Calculated properties

compound  functional  remark  dielectric constant κ (static)
Sn0.44Ga0.3In0.26O1.72 glass  r2SCAN  a learned potential made the glass  14.6
amorphous Ge47S32Se21  r2SCAN  a learned potential made the glass  17.0